Computed values

formula, symmetry, functional, remark, formation energy [eV per atom], lab value
CdMgTe2, P3m1, RPBE, -, -0.71, -
orthorhombic HfTi3Si4, #47, DFT-PBEsol, doubtful: it includes the strain energy of another functional's geometry, -0.58, -
AuAg2PdIn, R3m, SevenNet-l3i5 (machine-learned potential), -, -0.10, -
MoReS3Se, P3m1, r²SCAN+SOC, doubtful: it includes the strain energy of another functional's geometry, -0.59, -
monoclinic Pb3GeTeSe3, #8, MACE-MPA-0 (machine-learned potential), -, -0.43, -
orthorhombic RbAlHf2S5O, #38, SevenNet-l3i5 (machine-learned potential), -, -1.55, -
trigonal GeSSe, #156, rev-vdW-DF2, -, -0.23, -
trigonal NbWS3Se, #156, DFT (LDA), doubtful: it includes the strain energy of another functional's geometry, -1.02, -
cubic iron orthotitanate (Fe2TiO4), #227, DFT-PBE, -, -1.81, formation enthalpy -1515 kJ/mol (298 K)
cubic RuCo3, #221, MACE-MPA-0 (machine-learned potential), -, 0.15, -
trigonal NbPCl, #156, TPSS, doubtful: it includes the strain energy of another functional's geometry, -0.53, -
hexagonal AuPd, #194, vdW-DF, doubtful: it includes the strain energy of another functional's geometry, 0.43, -
tetragonal TlNaO, #129, DFT-PBE, -, -0.70, -
hexagonal PbSrSn2O6, #187, DFT-PBEsol, -, -1.61, -
Co4Cu3Al7, P3m1, SevenNet-l3i5 (machine-learned potential), -, -0.09, -
orthorhombic Hg2CdSTe2, #44, RPBE+D3, doubtful: it includes the strain energy of another functional's geometry, -0.17, -